Computed values

Ac2S2Te (11-20) surface (P-3m1), 7.3 Å film | r²SCAN | specific surface energy 0.73 J m⁻²
Ca3Mg4Y2 (10-10) surface (P-3m1), 9.5 Å film | MS-B86bl | WF 2.80 eV
Pd2Au7 (P-31m) | PET-OMAD-S (machine-learned potential) | ΔHf -0.06 eV atom⁻¹
BaHfP2 (C2/m) | GGA-PBEsol | bulk modulus B0 78 GPa
Y3Cu2Zn4, (001) film, about 8 Å thick (on the ordered crystal's own axes), with La for the outermost Y | HSE | calculated band gap 0.00 eV
HfNb5C4 (100) surface (C2/m), 19.9 Å film | r²SCAN+SOC | near-Fermi-level density of states (DOS, window half-width ≈ 0.2 eV) 0.478 states/eV per atom
NpFe2Si2 (100) surface (I4/mmm), 7.8 Å film | DFT-LDA (remark: doubtful) | WF 4.64 eV
ZrCo3Si2 (P6/mmm), Ge substituting for Si, 1 in 12 | GGA-PBEsol | substitutional energy 0.96 eV
TaRhAl2 (P4/mmm), hafnium atom occupying a tantalum lattice site (HfTa), 1 in 8 | r²SCAN | a 2.930 Å | c-axis lattice parameter 6.967 Å | average distance from the dopant site to its 12 nearest neighbors 2.908 Å | change in cell volume per atom 0.766 %
La2Cu3Si (P63/mmc) | GGA-PBEsol | elastic stiffness constant C33 177.4 GPa | elastic stiffness constant C44 50.80 GPa | Hill-averaged Poisson ratio 0.275 | vL (polycrystal) 4.471 km s⁻¹ | speed of sound (shear waves, polycrystal) 2.491 km s⁻¹ | elastic Debye temperature θD 316.9 K
Ru2CuO6 (100) surface (P42/mnm), 6.7 Å film | r²SCAN | calculated band gap 0.00 eV
Co8Ge (I4/mmm) | GGA-PBEsol | near-Fermi-level density of states (DOS, window half-width ≈ 0.4 eV) 1.085 states/eV per atom | electron spin polarization in an energy window around EF -48.20 % | largest local spin magnetic moment μ_spin 1.484 μ_B
FeRh2Pt (P4/mmm), neutral rhodium monovacancy (VRh), 32-atom cell | LDA (VWN) | near-Fermi-level density of states (DOS, window half-width ≈ 0.4 eV) 1.138 states/eV per atom | electron spin polarization in an energy window around EF 3.74 % | largest local spin magnetic moment μ_spin 3.091 μ_B
MgLa2Al (P4/mmm), neutral La-on-Al antisite, 32-atom cell, from the pure elements | DFT-LDA (remark: doubtful: it includes the strain energy of another functional's geometry) | formation enthalpy 0.71 eV
In4GaAlN6 (P3), neutral interstitial oxygen (O_i), 36-atom cell, from the pure elements | r²SCAN+D3(BJ) (remark: doubtful: it includes the strain energy of another functional's geometry) | formation enthalpy 0.31 eV
Ta3Nb2C2N3 (P3m1), Ru substituting for Ta (site 1 of 3), 1 in 12 | PET-OMat-S (machine-learned potential) | substitutional energy 2.16 eV
Mg2CuAl, (0001) film, about 13 Å thick (on the ordered crystal's own axes), with Ca for the outermost Mg | HLE17 | near-Fermi-level density of states (DOS, window half-width ≈ 0.2 eV) 0.498 states/eV per atom
Ba2GeO2Te2 (010) surface (P21/m), 9.6 Å film | HSE03 | calculated band gap 1.90 eV
Ti2IrO5 (C2/m), neutral titanium monovacancy (VTi) (site 2 of 2), 48-atom cell, from the pure elements | BEEF-vdW (remark: doubtful: it includes the strain energy of another functional's geometry) | formation enthalpy 2.30 eV
V2FeGa (Ama2), neutral Fe-on-V antisite (site 1 of 2), 32-atom cell | HSE | near-Fermi-level density of states (DOS, window half-width ≈ 0.4 eV) 0.458 states/eV per atom
MgLaRhSi2 (I-4m2), (100) surface, 8.2 Å film | PET-OMat-S (machine-learned potential) | specific surface energy 1.19 J m⁻²
Mg6Ga5N (R-3c), neutral gallium monovacancy (VGa) (10-fold site), 24-atom cell | r²SCAN+SOC | near-Fermi-level density of states (DOS, window half-width ≈ 0.4 eV) 0.213 states/eV per atom
Ti2InS (R3m), (11-20) surface, 5.0 Å film | GGA-PBEsol | near-Fermi-level density of states (DOS, window half-width ≈ 0.2 eV) 0.626 states/eV per atom
Sc4C3 (I-43d), lanthanum atom occupying a scandium lattice site (LaSc), 1 in 16 | GGA-PBEsol | substitutional energy 2.24 eV
ThCd2 (10-11) surface (P6/mmm), 8.0 Å film | PET-OMat-S (machine-learned potential) | specific surface energy 0.82 J m⁻²
Sr3SSe2 (Immm), neutral Se vacancy, 30-atom cell | TASK | M_tot per cell 0.014 μ_B | largest local spin magnetic moment μ_spin 0.001 μ_B
Cs2In2As2S, (110) film, about 12 Å thick (on the ordered crystal's own axes) | r²SCAN | calculated band gap 1.42 eV
MgPb7Se4S4 (Cm) | r²SCAN | directionally averaged hole effective mass (harmonic mean) 0.275 m₀ | enthalpy of mixing ΔH_mix from the C2/m end members MgPb7Se8 and MgPb7S8 6.938 meV/atom
Co3NiAl4 (P4/mmm), neutral Al vacancy (next to 8 Co), 32-atom cell | HSE | largest local spin magnetic moment μ_spin 1.052 μ_B
MgCd5S2Te4 (P3m1), antimony atom occupying a tellurium lattice site (SbTe) (site 3 of 4), 1 in 12 | r²SCAN+D3(BJ)-ATM (remark: doubtful: the moment doesn't fit the electron count, so bands are partly filled on this k-mesh) | M_tot per cell 0.543 μ_B | largest local spin magnetic moment μ_spin 0.141 μ_B
Y2TaPt9 (P4/mmm) | r²SCAN+SOC | near-Fermi-level density of states (DOS, window half-width ≈ 0.4 eV) 0.377 states/eV per atom
Sc2NiAg (P4/mmm) | PET-OMat-S (machine-learned potential) | bulk modulus B0 88 GPa